Simulation summary

[r2SCAN+rVV10] K2CrCl4 in P21/c: ΔHf = -2.0 eV atom⁻¹; vs lab value: K2CrCl4 (phase not stated): formation enthalpy = -303.6 kcal/mol